1. RhPd2In6 (P-3m1): PET-MAD-S 1.6 (machine-learned potential) shear modulus (Hill average) 19.24 GPa, Young's modulus (Hill average) 53.81 GPa, elastic constant C11 114.5 GPa, elastic constant C12 75.20 GPa, elastic constant C13 75.92 GPa, elastic constant C33 112.5 GPa
2. orthorhombic Y2Rh2Zn (No. 71): r2SCAN+D3(BJ) formation energy -0.82 eV per atom
3. NbV2Mo (P4/mmm): HSE calculated band gap 0.00 eV
4. WMn2Si (Fm-3m), (110) surface, 6.1 Å film: PBEsol+DMFT calculated band gap 0.00 eV